DFT results

| formula | system | functional | remark | result |
|---|---|---|---|---|
| Al(C2H5)Cl(ads) → Al(C2H5)(ads) + Cl(ads) on Al-terminated Al3Ti(110) | - | optB88-vdW//rev-vdW-DF2 | this method puts whole depositions too far uphill | reaction energy relative to isolated adsorbed species, without coadsorbate interactions 0.28 eV |
| O-Ru(PhEt)(Et-chd·H)* on a-SiO2 (4.1 OH per nm²), formed by reaction of Ru(PhEt)(Et-chd) with O-H* | reaction Ru(PhEt)(Et-chd·H)* + H2 → RuH(PhEt)(Et-chd·H)* + H* (with that H on an atom that held the fragment), 1.45 nm² cell | rev-vdW-DF2//r2SCAN+rVV10 | not checked against measurements; a product has no bond to the surface, and might desorb; one patch of a glass that a learned potential made; other bonds change too; the precursor's own reaction is doubtful; the slab has a lower form | reaction energy with the products still adsorbed, referenced to the separated reactants -0.32 eV |
| the reaction Rh(EtCp)(cod)* + O* → Rh(cyclo[C(CHCH3)CHCHCHCH])(cod)* + OH* on Rh(111) | cod: 1,5-cyclooctadiene | RPBE//rev-vdW-DF2 | this method puts whole depositions too far uphill | reaction energy relative to isolated adsorbed species, without coadsorbate interactions -0.26 eV |
| CH3* → CH2* + H* on the Ni/Si-terminated NiSi(010) surface (lattice parameters b < a < c) | - | optB88-vdW//rev-vdW-DF2 | not checked against measurements | reaction energy relative to isolated adsorbed species, without coadsorbate interactions -0.01 eV |